compound  symmetry  system  functional  remark  result
TlLaGeSe4  Pbca  Tl vacancy  r²SCAN+rVV10 with HSE06 band edges  further charges may be stable  transition level above valence band (0/-1) 0.10 eV; transition level below conduction band (0/-1) 1.89 eV
TiP2O6F2  P-3  (0001) surface, ending in F over P  r²SCAN+rVV10  -  surface energy 0.12 J/m2